{"formula": "AlCr5", "sg": "#65", "case": "Ge at the Al position, 1 of 4 replaced", "xc": "PBEsol+DMFT", "largest lasting magnetic moment of any d shell in the paramagnetic regime [Bohr magnetons]": 1.144, "instantaneous d-shell moment (maximum over sites) [Bohr magnetons]": 2.337}